Calculated properties

Task: estimate the PBE0-D3(BJ)//ωB97X-D3(BJ) result for the product complex of Zr(N(CH3)2)4 + HI → Zr(N(CH3)2)3I + HN(CH3)2 (gas-phase protolysis) (2S+1 = 1) (remark: not checked against measurements).
Answer: enthalpy at 298 K with respect to the infinitely separated reactants -178.1 kJ/mol

Task: estimate the r2SCAN with HSE06 band edges result for a Cu_{i} center in InAl3As4 (space group No. 215) (chemically ordered alloy, elemental reservoirs (Δμi = 0 for all species)) (remark: a lower state may be missing; not checked against measurements).
Answer: ΔHf (EF = E_VBM + Eg/2) 1.35 eV and q minimizing the formation energy E_f(q) at EF = Eg/2 above the VBM 1 e